First-principles data

Calculations on PtNi4 [I4/m, No. 87] with HSE (remark: doubtful: it relaxed to a cell whose proportions differ from the given one's by over 8%) yield a net magnetic moment of 0.77 μB per atom. Calculations on TiRuNiAl [F-43m, No. 216] (on the lattice of TiRuRhAl) with HSE yield a net magnetic moment of 0.25 μB per atom. Calculations on TiCo2Pt [P4/mmm, No. 123] (-1.5% biaxial strain in the (001) plane) with LDA (VWN) yield a net magnetic moment of 0.43 μB per atom. Calculations on FeIn3 [P42/mnm, No. 136] (on the lattice of RuIn3) with r²SCAN yield a net magnetic moment of 0.51 μB per atom. With r2SCAN+rVV10, we obtain for SrTiF5 [C2/c, No. 15] a net magnetic moment of 0.14 μB per atom. Calculations on ZrIrCoAl [F-43m, No. 216] (+2.4% biaxial strain in the (001) plane) with HISS yield a net magnetic moment of 0.25 μB per atom. Calculations on Sr2CuPdCl8 [Fmmm, No. 69] with TM (remark: not the ground state) yield a net magnetic moment of 0.08 μB per atom. Calculations on WVMo2S8 [P-6m2, No. 187] (on the lattice of WHfMo2S8) with HSE06+D3(BJ) yield a net magnetic moment of 0.09 μB per atom. With GGA-PBEsol, we obtain for KTiF2BrCl [I4/mmm, No. 139] a net magnetic moment of 0.17 μB per atom. Calculations on NbIrTiAl [F-43m, No. 216] with HISS (remark: not the ground state) yield a net magnetic moment of 0.75 μB per atom. With LDA (VWN), we obtain for Zr2VW [R-3m, No. 166] a net magnetic moment of 0.00 μB per atom. With GGA-PBEsol, we obtain for CuV2O6 [P-1] (-1% uniaxial strain along [001]) a net magnetic moment of 0.11 μB per atom.